* ditantalum pentoxide (Ta₂O₅) in #65, pressure: 3 GPa: DFT-PBEsol Voigt–Reuss–Hill shear modulus 70.60 GPa, Young's modulus (Voigt–Reuss–Hill average) 193.1 GPa, Poisson's ratio (Hill) 0.368, longitudinal wave speed cL in a polycrystal 6.629 km s⁻¹, aggregate shear-wave velocity VS 3.032 km s⁻¹ [experiment: Ta2O5 (amorphous): Young's modulus = 140 GPa (500 nm thick deposited film, nanoindentation); Ta2O5 (phase not stated): shear modulus = 58 GPa (effective C44 of textured sputtered film, surface acoustic waves), Poisson's ratio = 0.23 (deposited film), longitudinal speed of sound = 4.8 km/s (textured polycrystalline sputtered film), transverse speed of sound = 2.6 km/s (textured polycrystalline sputtered film)]
* SnSr₂ in #225: PET-OMat-S (machine-learned potential) Voigt–Reuss–Hill shear modulus 17.62 GPa, Young's modulus (Voigt–Reuss–Hill average) 42.50 GPa, elastic stiffness coefficient c11 54.61 GPa, elastic stiffness coefficient c12 8.82 GPa, elastic stiffness coefficient c44 14.78 GPa, Poisson's ratio (Hill) 0.206
* CuNiZr in #107: MACE-MPA-0 (machine-learned potential) Voigt–Reuss–Hill shear modulus 59.67 GPa, Young's modulus (Voigt–Reuss–Hill average) 155.2 GPa, elastic stiffness coefficient c11 173.9 GPa, elastic stiffness coefficient c12 112.0 GPa, elastic stiffness coefficient c13 88.73 GPa, elastic stiffness coefficient c33 248.5 GPa
* Cu₂Pt₃Pd₃ in #71: EAM (force field) Voigt–Reuss–Hill shear modulus 60.91 GPa, Young's modulus (Voigt–Reuss–Hill average) 167.0 GPa, Γ-point frequency of the computational cell's topmost phonon branch 228.2 cm⁻¹, ΔH_mix relative to Pt₃Cu (P4/mmm) and Pd₃Cu (P4/mmm) 29.05 meV/atom, Poisson's ratio (Hill) 0.371, longitudinal wave speed cL in a polycrystal 4.382 km s⁻¹
* AlGa₃PSb₃ in #25: DFT-PBEsol Voigt–Reuss–Hill shear modulus 33.62 GPa, Young's modulus (Voigt–Reuss–Hill average) 84.61 GPa, Poisson's ratio (Hill) 0.259, Vickers hardness HV from an empirical formula 5.076 GPa, longitudinal wave speed cL in a polycrystal 4.550 km s⁻¹, aggregate shear-wave velocity VS 2.597 km s⁻¹
* Pd5Ni in P4/mmm: MACE-MPA-0 (machine-learned potential) Voigt–Reuss–Hill shear modulus 55.02 GPa, Young's modulus (Voigt–Reuss–Hill average) 147.4 GPa, elastic stiffness coefficient c11 240.1 GPa, elastic stiffness coefficient c12 79.74 GPa, elastic stiffness coefficient c13 135.4 GPa, elastic stiffness coefficient c33 192.8 GPa
* Co4Pt in Immm: PET-OMat-S (machine-learned potential) Voigt–Reuss–Hill shear modulus 91.94 GPa, Young's modulus (Voigt–Reuss–Hill average) 232.9 GPa, Poisson's ratio (Hill) 0.267, longitudinal wave speed cL in a polycrystal 4.913 km s⁻¹, aggregate shear-wave velocity VS 2.772 km s⁻¹, elastic Debye temperature θD 401.4 K
* InCuNi₂ in #119: PET-OMat-S (machine-learned potential) Voigt–Reuss–Hill shear modulus 38.26 GPa, Young's modulus (Voigt–Reuss–Hill average) 105.2 GPa, elastic stiffness coefficient c11 170.4 GPa, elastic stiffness coefficient c12 116.7 GPa, elastic stiffness coefficient c13 130.5 GPa, elastic stiffness coefficient c33 160.0 GPa
* Hg4ZnSe2Te3 in Imm2: DFT-PBEsol Voigt–Reuss–Hill shear modulus 15.49 GPa, Young's modulus (Voigt–Reuss–Hill average) 41.88 GPa, Poisson's ratio (Hill) 0.352, longitudinal wave speed cL in a polycrystal 2.986 km s⁻¹, aggregate shear-wave velocity VS 1.427 km s⁻¹, elastic Debye temperature θD 152.5 K
* CuTaMg₂ in #139: PET-OMat-S (machine-learned potential) Voigt–Reuss–Hill shear modulus 47.16 GPa, Young's modulus (Voigt–Reuss–Hill average) 118.6 GPa, elastic stiffness coefficient c11 132.2 GPa, elastic stiffness coefficient c12 46.47 GPa, elastic stiffness coefficient c13 66.40 GPa, elastic stiffness coefficient c33 109.7 GPa
* Al₃IrCa₃Si₂ in #189: MACE-MPA-0 (machine-learned potential) Voigt–Reuss–Hill shear modulus 51.04 GPa, Young's modulus (Voigt–Reuss–Hill average) 126.1 GPa, elastic stiffness coefficient c11 123.0 GPa, elastic stiffness coefficient c12 41.24 GPa, elastic stiffness coefficient c13 59.16 GPa, elastic stiffness coefficient c33 160.6 GPa
* K₂CsI₃ in #164: PET-MAD-S 1.6+D3(BJ) (machine-learned potential) Voigt–Reuss–Hill shear modulus 6.37 GPa, Young's modulus (Voigt–Reuss–Hill average) 16.24 GPa, elastic stiffness coefficient c11 19.35 GPa, elastic stiffness coefficient c12 5.52 GPa, elastic stiffness coefficient c13 10.17 GPa, elastic stiffness coefficient c33 18.41 GPa